orthorhombic O$_2$Si in Pccn, +3% equibiaxial strain in (100), other strain components zero by PET-OMAD-S+D3(BJ) (machine-learned potential) => strain-induced change in total energy 19.60 meV/atom, average in-plane stress (tensile positive) 7.426 GPa
hexagonal AuRbTe$_2$ in P6$_3$/mmc, lattice fixed to that of RbYTe$_2$ by HSEsol => computed VBM–CBM gap 0.0 eV
HfMnW in Imma by GGA-PBE => mass density 14.13 g/cc, average nearest-neighbor distance 2.703 Å, lattice parameter a 5.227 Å, unit-cell parameter b 5.247 Å, c-axis length 7.153 Å, mean distance between the manganese site and the 6 closest atoms 2.587 Å
orthorhombic AlB$_2$Ga$_3$N$_6$ in Amm2 by HSE06@PBE => computed VBM–CBM gap 3.3 eV